Calculated properties

Formula & Symmetry & Case & Functional & Remark & Result \\
\hline
Ce2CuPtIn & Pmc21, No. 26 & - & HSE12s & doubtful: the average over energy may be far from the value at the Fermi level itself, and can even change the other way & density of states within about 0.4 eV of the Fermi energy 1.030 states/eV per atom \\
Hf2MnNi9 & P4/mmm & neutral Ni vacancy (site 4 of 4), 48-atom cell & r²SCAN & - & density of states within about 0.4 eV of the Fermi energy 0.486 states/eV per atom; spin polarization ratio near the Fermi energy -25.78 %; total spin magnetic moment of the cell 22.09 μ_B; highest spin magnetic moment among all atomic sites 3.876 μ_B \\
B11 TiAu & - & point defect Na_Ti, 25% Na doping & optB88-vdW & - & density of states within about 0.4 eV of the Fermi energy 1.112 states/eV per atom \\
Nb2Pd9Sb & P4/mmm, No. 123 & - & LDA & - & density of states within about 0.4 eV of the Fermi energy 0.730 states/eV per atom \\
Ti5Co6Ni & C2/m & neutral Co vacancy (next to 5 Co, 2 Ni and 6 Ti), 24-atom cell & r²SCAN & - & density of states within about 0.4 eV of the Fermi energy 0.731 states/eV per atom \\
Sn3Ge7Si2 & C2, No. 5 & point defect v_Ge^0 (site 4 of 6), simulation box of 36 atoms & TM & - & density of states within about 0.4 eV of the Fermi energy 0.178 states/eV per atom \\
Zr4ZnO2 & P21/m, No. 11 & point defect Zn_i^0, simulation box of 28 atoms & HISS & - & density of states within about 0.4 eV of the Fermi energy 0.370 states/eV per atom \\
PuPb2 & I41/amd, No. 141 & - & SOGGA11 & - & density of states within about 0.4 eV of the Fermi energy 2.316 states/eV per atom; spin polarization ratio near the Fermi energy 77.12 %; highest spin magnetic moment among all atomic sites 5.274 μ_B \\